1. glassy Si0.53Al0.47O0.81N0.637: r2SCAN with HSE06's shift (remark: a learned potential made the glass) calculated Tauc gap 5.26 eV, refractive index at 633 nm 1.785
2. glassy Si0.67Al0.33O1.223N0.408: r2SCAN with HSE06's shift (remark: a learned potential made the glass) calculated Tauc gap 5.82 eV, refractive index at 633 nm 1.687
3. amorphous Si58B27La15 oxynitride with 42% N: r2SCAN with HSE06's shift (remark: a learned potential made the glass) calculated Tauc gap 4.77 eV, refractive index at 633 nm 1.819
4. amorphous As5Se86Te9: r2SCAN with HSE06's shift (remark: a learned potential made the glass; this method failed a lab check: Tauc gap, between like materials) calculated Tauc gap 1.29 eV
5. amorphous Si54B46 oxynitride with 39% N: r2SCAN with HSE06's shift (remark: a learned potential made the glass) calculated Tauc gap 5.13 eV, refractive index at 633 nm 1.656
6. amorphous Ge41Te50Se9: r2SCAN with HSE06's shift (remark: a learned potential made the glass; this method failed a lab check: Tauc gap, between like materials) calculated Tauc gap 0.411 eV
7. glassy As44Ga20Se36: r2SCAN with HSE06's shift (remark: a learned potential made the glass; this method failed a lab check: Tauc gap, between like materials) calculated Tauc gap 1.22 eV
8. glassy Ge18Te44Se38: r2SCAN with HSE06's shift (remark: a learned potential made the glass; this method failed a lab check: Tauc gap, between like materials) calculated Tauc gap 0.879 eV
9. glassy 60.9GeO2–14.9La2O3–24.1TiO2 (mol%): r2SCAN with HSE06's shift (remark: a learned potential made the glass) calculated Tauc gap 4.65 eV, refractive index at 633 nm 1.941
10. amorphous Zr68La17Si15 oxide: r2SCAN with HSE06's shift (remark: a learned potential made the glass) calculated Tauc gap 5.28 eV, refractive index at 633 nm 2.083
11. glassy 64.8TiO2–9.9Al2O3–19.8ZrO2–5.5SiO2 (mol%): r2SCAN with HSE06's shift (remark: a learned potential made the glass) calculated Tauc gap 4.14 eV, refractive index at 633 nm 2.187
12. glassy 72Nb2O5–28Ta2O5 (mol%): r2SCAN with HSE06's shift (remark: a learned potential made the glass) calculated Tauc gap 4.26 eV